Simulation summary

According to DFT-PBEsol, a Sc(Nb) center in YNbSi (P4/nmm, No. 129) (on 1 of 8 sublattice sites) has a substitutional energy of 0.1 eV. At the DFT-PBEsol level, the (0001) surface of Fe3As (P63/mmc) (8.4 Å film) shows a γ_surf of 1.4 J m-2. According to HISS, the RbAuSe(100) surface (Cmcm, No. 63) (t_film = 13.5 Å) has an ionization energy of 5.1 eV. At the r2SCAN+D3(BJ) level, the InGaAlP3(010) surface (Cc, No. 9) (t_film = 11.9 Å) shows a γ_surf of 1.1 J m-2. According to AM05, a neutral La(Mg) center (9-fold site) in Mg4La3Sc (P4/mmm, No. 123) (cell size N_atoms = 32) has a D(E) averaged from about 0.4 eV below to about 0.4 eV above E_F of 1.102 states/eV per atom. According to DFT-PBEsol, a neutral Ge(Si) center (site 3 of 6) in Si8CGe7 (Cm, No. 8) (cell size N_atoms = 32) has a D(E) averaged from about 0.4 eV below to about 0.4 eV above E_F of 0.098 states/eV per atom. According to PBEsol+DMFT, a neutral Ti(Fe) center in Ti2FeIr (Fm-3m, No. 225) (cell size N_atoms = 32) has a largest long-lived d-shell local moment in the paramagnetic state of 0.826 μB and a largest instantaneous d-shell magnetic moment of 1.864 μB. According to DFT-PBEsol, the Y5CuGa4(101) surface (P4/mmm, No. 123) (t_film = 3.4 Å) has an electron work function of 3.5 eV.